Computed values

* wurtzite AlN (P6₃mc, no. 186), Ti–H complex (Ti_Al–Hᵢ), total spin moment of 1 μB in the +1 charge state and 0 μB in the 0 charge state, with a metastable structure in the 0 charge state: DD-r2SCAN (remark: one charge is never the lowest (negative U); a lower electronic state was found; such values missed their lab check) spectral width of the emission at T = 0 K (h⁺ capture, initial q = 0) 0.55 eV
* monoclinic Ga₂O₃, Cd substitutional on Ga (CdGa), at the Ga site with 6 O neighbors (average distance 2.00 Å), spin moment 1 μB in the 0 charge state and 0 μB in the -1 charge state: DFT-r2SCAN ΔQ (0/-1) 1.48 amu^½ Å, max. atomic displacement, 0/-1 0.09 angstrom
* a-GaZnO (Ga:Zn = 2:1), O atom (bonded to 2 Ga and 1 Zn; 2.71 Å from the defect) at interstitial H (charge -1; as H on metal; nearest metals Zn at 1.6 Å, Ga at 1.9 Å, Ga at 2.9 Å, Ga at 2.9 Å and Ga at 3.0 Å): HSE06 on r2SCAN geometries (remark: such values missed their lab check; a learned potential made the glass; usually not the lowest form at this charge) ¹⁷O quadrupolar coupling constant C_Q 6.08 MHz
* a-InZnO (In:Zn = 1:3), O atom (bonded to 1 In and 3 Zn; 3.65 Å from the defect) at an O vacancy (charge +2; the missing O was bonded to 1 In and 3 Zn; nearest metals Zn at 2.1 Å, Zn at 2.1 Å, In at 2.5 Å, Zn at 2.8 Å and In at 3.3 Å): DFT-r2SCAN (remark: such values missed their lab check; a learned potential made the glass) ¹⁷O quadrupolar coupling constant C_Q -2.60 MHz, asymmetry parameter of the nuclear quadrupole interaction 0.44
* clean (001) surface of monoclinic HfO₂, ordered monolayer of the carboxylic acid C12H25NO2 (R-COOH → RCOO* + H*, R = 11-aminoundecyl, H* on a surface anion): r2SCAN+rVV10 on rev-vdW-DF2 geometries (remark: this kind of calculation missed its lab check; at one density or more, includes a rearrangement of the surface) packing density with the lower energy per molecule (2.53 vs. 3.79) 2.53 molecules/nm²
* RuO₂(110) surface (P4₂/mnm, no. 136), rutile structure, 15.8 Å thick slab, O-terminated on both sides, relaxed in a (1×1) surface cell, cleaved between atomic planes 0.70 Å apart, Ru atom 1.07 Å below the topmost atom: DFT-r2SCAN out-of-plane displacement Δz from the bulk site (positive outward) 0.10 angstrom, lateral atomic relaxation from the bulk-truncated position 0.00 angstrom, Bader charge 1.90 e, minimum Ru-O distance 1.889 angstrom
* zircon-type HfSiO₄, Y–H complex (Y_Hf–Hᵢ), charge state +1, total spin 1/2, approximate point group C1: PBEsol on HSE06 geometries spin population summed over all H atoms 0.00 electrons, spin population summed over all Hf atoms -0.02 electrons, spin population summed over all O atoms 1.03 electrons, spin population summed over all Si atoms -0.01 electrons, spin population summed over all Y atoms 0.00 electrons
* entrance-channel complex of the gas-phase WH(O)F₃ + BH₃ → WH₂(O)F₂ + BH₂F exchange reaction, S = 0: PW6B95-D3(BJ)//ωB97X-D3(BJ) (remark: not checked against measurements) enthalpy at 298 K with respect to the infinitely separated reactants -110.3 kJ/mol
* the reaction RuO(EtCp)* → RuO* + (EtCp)* on Ru(10-11): RPBE//rev-vdW-DF2 (remark: this method puts whole depositions too far uphill) reaction energy E_rxn, non-interacting separate adsorbates 0.37 eV
* bare In0.5Ga0.5As(110), etch step *GaF + HF(g) → *GaF-F + H (on 1 As) (HF splitting its H-F bond; once the site has reacted with 1 HF), 1.46 nm² cell: r2SCAN+rVV10 (remark: the alloy is an ordered stand-in; charges from the smooth valence density) sum of the Bader charges of the atoms from the gas phase at the TS -0.39 e, total Bader charge of the gas-derived atoms in the adsorbed product state -0.94 e
* Si(100)-(2×1), with one H on each dimer atom, band of the skeletal bend at C bonded to two C and Si (mixed with the skeletal bend at CH bonded to two C; one mode per cell) at the reacting site after the step Si-H* + SiPh(OMe)3 → Si-SiPh(OMe)2* + MeOH, 1.2 nm² cell: DFT-PBEsol (remark: not checked against measurements; the product may have lower forms; rough, from few k-points) integrated IR absorption intensity per cell, summed over both in-plane polarisations 6.4 km/mol
* TiO₂(110) (rutile, clean surface), F atom (bonded to 3 Ti of the surface) of reacted MoF6 (split into F4MoO (with O from the slab, on O and Ti) and 2 × F (on Ti)), 0.87 nm⁻² coverage: HSE06 ΔSCF on r2SCAN+rVV10 geometries (remark: not checked against measurements; other products may be lower) E_B(F 1s) − E_B(F 1s, F bonded to Mo in MoF₆ gas) -1.73 eV
* Mo(110), with half a layer of O in threefold hollows (2×1), C atom (bonded to 2 H, O and C; C-O 1.44 Å, C-C 1.51 Å; one of 2 alike) of intact adsorbed Si(OEt)4, coverage 0.89 per nm²: PBEsol ΔSCF on r2SCAN+rVV10 geometries (remark: its lab check passed, but had no case like this; at best metastable, as a reacted form is lower; the hole is probably overscreened in this small cell) C 1s core-level binding energy (CLBE, Fermi-level reference, aligned to one measured peak) 286.78 eV
* peracetic acid oxidation of the Ge–Ge bond of the Ge model cluster Ge(OH)₂F–GeH₃ in water, 3 additional explicit water molecules, 1 M etchant, stepwise oxidation: ωB97M-V/SMD//B3LYP-D4 (remark: this method missed its lab check; probably too high, as this functional overestimates saddles with a long O-O bond) electronic energy of the third transition state relative to the separated reactants (Ge-O forms, Ge-Ge breaks and O-O breaks) 43.9 kJ/mol
* gas-phase oxidative addition Ru(cymene) + CH3OH → RuH(cymene)(CH3O), cymene: p-cymene: PW6B95-D3(BJ)//ωB97X-D3(BJ) (ωB97X-V for some structures) (remark: the same calculation in ωB97M-V missed its lab check on transition metals' reaction enthalpies) ΔH_rxn at 298 K -156.9 kJ/mol
* the gas-phase dissociative electron attachment e⁻ + Nb(SiMe3)Cl4 → Nb(SiMe3)Cl3⁻ + Cl: PBE0-D3(BJ)//ωB97X-D3(BJ) (remark: not checked against measurements) thermochemical threshold E_th(0 K) 1.08 eV
* otherwise adsorbate-free β2(2×4) InAs(001), reaction PH3(g) + Cl* → PH2* + HCl(g) (exchange with a surface group; the molecule's H atom bonds to the surface group's Cl atom, and the rest of the molecule stays on the surface) at a surface In atom at the trench's edge, H on an adjacent As, 2.96 nm² surface cell: RPBE//r2SCAN+rVV10 (remark: not checked against measurements) pre-reaction adsorption energy, negative when bound -0.18 eV, net reaction energy including product desorption, from separated reactants to separated products 1.13 eV, ΔE_rxn from the separated reactants to the separated products, at the most favourable site found 0.72 eV, energy of the adsorbed products relative to the separated reactants, before desorption 1.06 eV, desorption energy E_des (gaseous product) 0.07 eV
* CuAu-ordered GaAlAs2 (P-4m2), Ni on Ga's site, an ordered alloy: DFT-HSE06 (remark: less sure for a partly filled d or f shell; this method missed its lab check) acceptor level (-/0) above E_v 0.34 eV, acceptor level (-/0) below E_c 1.50 eV
* amorphous InGaZnO4, reaction Zn-O + H2 → Zn-H + H-O of one molecule with one Zn-O bond, at one 1.99 Å bond picked for a low product, with the attacked Zn bonded to 4 O, and the leaving O to 1 Ga, 1 Zn and 1 In at angles of 100° and 116° to the bond: transition-state theory on r2SCAN+rVV10 (remark: not checked against measurements; a learned potential made the glass; other bonds change too; may be several orders of magnitude too high; the search is unsure in glasses with a metal; reducing the cations instead may be far more favourable; no tunnelling or back reaction) lg k at 25 °C (rate constant k in s⁻¹, reactant molecule already beside the bond) 5.7
* β-Si₃N₄(0001) with surface densities of 6.0 nm⁻² for NH₂ and 6.0 nm⁻² for NH, band of the symmetric N-H stretch of weakly hydrogen-bonded NH2 bonded to Si (5 modes per cell) at the reacting site after the step N-H* + MoF6 → N-MoF5* + HF, slab model with a cell area of 1.5 nm²: r2SCAN+rVV10 (remark: such values missed their lab check in r2SCAN+rVV10; other bonds also changed, which the equation doesn't show; the product may have lower forms) intensity-weighted band center in the harmonic approximation 3516 1/cm, vibrational wavenumber in the harmonic approximation with hydrogen exchanged for deuterium 2543 1/cm
* a-InGaO (In:Ga = 1:5), O atom (bonded to 2 In and 2 Ga at 1.91 to 2.43 Å), melt-quench model no. 8, without defects: LAK on r2SCAN geometries (remark: such values missed their lab check; a learned potential made the glass) ¹⁷O quadrupolar coupling constant C_Q -2.92 MHz
* O at an interstitial site in amorphous In-Ga oxide (In:Ga = 2:1 at. ratio), at a site where it rests at charge 0 as a peroxide ion, with O bonded to In at 2.18 Å, In at 2.23 Å, In at 2.26 Å, and O bonded to In at 2.17 Å, In at 2.43 Å, In at 2.56 Å, Fermi level at the conduction band minimum, against ½O2: HSE06 (relaxed in HSE06) (remark: a learned potential made the glass; not checked against measurements, and a related check on crystals missed; one site in one model) formation energy in charge state -2 -0.95 eV
* alpha-quartz SiO₂, C–Hf complex (CSi–HfSi), charge +1, spin 1/2, about C1 symmetry, nucleus: Hf with 4 O at 1.89 to 2.04 Å, part of the defect, 2.94 Å from the atom with the most spin: r2SCAN on HSE06 geometries spin-up minus spin-down electron count in the atom's Voronoi cell -0.002 electrons
* H-capped 4H-SiC(112̄0), reaction SiH4(g) + H* → SiH3* + H2(g) (exchange with a surface group; the molecule's Si atom gives one of its own H atoms to the leaving group, and takes the surface's) at a surface Si atom, computational cell spanning 1.07 nm^2: RPBE//r2SCAN+rVV10 (remark: not checked against measurements) reactant E_ad (negative for exothermic adsorption) 0.10 eV, reaction energy after byproduct desorption, relative to the separated reactants 0.50 eV, reaction energy ΔE_r before product desorption, referenced to the separated reactants 0.49 eV, desorption energy of the gaseous byproduct 0.00 eV